DFT results

| crystal | space group | case | method | result |
|---|---|---|---|---|
| zinc thioaluminate(310) surface | Fd-3m, cubic | - | r2SCAN+rVV10 | surface formation energy 0.9 J m⁻² |
| K2NiF4-type calcium orthogermanate | - | - | r2SCAN+rVV10 | bulk elastic modulus 160 GPa |
| D03-type vanadium-gallium | - | spin polarisation off | r²SCAN | average volume per atom 13 Å³ per atom |
| magnesium antimonate | Pbcn, orthorhombic | - | r²SCAN | net spin moment 0.0 μB/atom |